First-principles data

[MS2] cubic rubidium tetrahydridoborate in F-43m: calculated minimum direct band gap = 6.71 eV